tetragonal Ta₃Ni₄ (I4/mmm) | r2SCAN | volume-normalized absorption cross section of a small nanosphere in water (400–700 nm) 8.2 μm²/μm³ | volume-normalized absorption cross section of a small nanosphere in water (700–1350 nm) 4.3 μm²/μm³